{"compound": "HfSi2Ge3N8", "space_group": "C2/m", "method": "HSE12s+SOC", "remark": "doubtful: it includes the strain energy of another functional's geometry", "excess enthalpy over a mechanical mixture of R-3m Si3Ge3N8 and R-3m Hf3Ge3N8 [meV per atom]": 120.7}
{"compound": "Hf2SiGe3N8", "space_group": "C2/m", "method": "HSE06", "remark": "doubtful: it includes the strain energy of another functional's geometry", "excess enthalpy over a mechanical mixture of R-3m Si3Ge3N8 and R-3m Hf3Ge3N8 [meV per atom]": 110.5}